Calculations on Tl3TeBr (space group C2/m) (-3% (100) biaxial strain) with HSE06 hybrid DFT yield a theoretical bandgap of 0.9 eV.
Calculations on KAuC2 (space group P4/mmm) with DFT-LDA yield an atomic volume of 22 Å³/atom.
With SevenNet-l3i5 (machine-learned potential), we obtain for FeNi2ZnN (space group P4/mmm) (remark: without LO-TO splitting) a highest-frequency Γ mode without LO–TO splitting of 497 cm^-1.
Calculations on HfRu4VN6 (space group P3m1) with PET-OMat-S (machine-learned potential) yield a ΔHf of -0.1 eV per atom.
With r2SCAN meta-GGA, we obtain for AgCuAlIn3 (space group I212121) a mass per unit volume of 7.147 g/cc, an average distance from each atom to its closest neighbor of 2.673 Å, a lattice constant a of 6.245 Å, a unit-cell edge length b of 6.249 Å, a c lattice constant of 12.93 Å and a mean separation ⟨d⟩ between indium and its 10 closest neighbors of 2.999 Å.
Calculations on SrAg2Au2 (space group I4/mmm) with DFT (PBEsol) yield an atomic volume of 22 Å³/atom.
Calculations on VNi2Ga (space group P4/mmm) with r2SCAN meta-GGA yield a bulk resistivity × MFP, basal plane of 6.574 10⁻¹⁶ Ω m² and an out-of-plane (c-axis) ρλ product of 7.718 10⁻¹⁶ Ω m².
Calculations on CaMgAsCl (space group R-3m) (at 3 GPa) with HSE06+D3 (remark: without LO-TO splitting) yield a highest-frequency Γ mode without LO–TO splitting of 316 cm^-1.
Calculations on K2BeGeTe4 (space group I-4) (+3% (001) biaxial strain) with r2SCAN meta-GGA (remark: without LO-TO splitting) yield a highest-frequency Γ mode without LO–TO splitting of 412 cm^-1.
With HSE06 hybrid DFT, we obtain for Cd2Mg5O7 (space group R3m) a theoretical bandgap of 1.6 eV.
Calculations on Ca3EuSn8 (space group P-3m1) with DFT (PBEsol) yield a ΔHf of -0.5 eV per atom.
Calculations on Fr2MnI2Cl4 (space group I4/mmm) (-0.5% (001) biaxial strain) with TASK yield a net magnetization of 0.3 μB/atom.